Computed values

When Sc4GeAsSe2 [P2/m] is calculated with r²SCAN, the stiffness matrix element C44 is 67.8 GPa, the stiffness matrix element C55 is 67.5 GPa, the stiffness matrix element C66 is 57.1 GPa, the stiffness matrix element C15 is -15.0 GPa, the stiffness matrix element C25 is 14.8 GPa and the stiffness matrix element C35 is 0.0 GPa.